Within WC, HfZrTi₂Mn₂Ru₂ (No. 115) (remark: doubtful: it includes the strain energy of another functional's geometry) is found to have an energy of mixing from ZrTiMnRu and HfTiMnRu in the F-43m structure of 0.087 meV/atom.
Within GGA-PBEsol, HfZr₃Ti₄Mn₄Ru₄ (No. 215) is found to have an energy of mixing from ZrTiMnRu and HfTiMnRu in the F-43m structure of 0.156 meV/atom, a shear modulus (Hill average) of 80.47 GPa, a Young's modulus (Hill average) of 212.1 GPa, a highest zone-centre vibration of the computed cell of 294.0 cm⁻¹, a Poisson's ratio (Hill average) of 0.318 and a longitudinal speed of sound in a polycrystal of 5.822 km/s.